First-principles data

According to DFT-HSE06, orthorhombic rubidium thallium bromide Rb2TlBr3 (001) (Immm) (thickness t = 21.5 Å) has an avg. NN distance rNN of 3.380 Å, a height difference between the highest and lowest nuclei in the film of 19.28 Å and a min. internuclear distance of 3.311 Å.